Simulation summary

We ran DFT-HSE06 on MgTiRuIr (space group F-43m) (-2% biaxial strain in the (111) plane) and found that its calculated energy band gap is 0.0 eV.
We ran DFT-PBEsol on Na3LiH4Te4 (space group P1) and found that its electron band mass is 0.42 m0.